DFT results

Compound & Space group & Case & Method & Remark & Bader charge of Ge (ground state) [e] & Change in the Bader charge of Ge (from the perfect crystal) [e] \\
\hline
diamond-cubic Ge & Fd-3m & Ir on Ge's site, at the measured lattice, charge -1, atom: Ge with 1 Ir at 2.37 Å and 3 Ge at 2.43 Å, 2.4 Å from the defect & DFT (r2SCAN) & the ground state's spin is unsure & 0.03 & 0.03 \\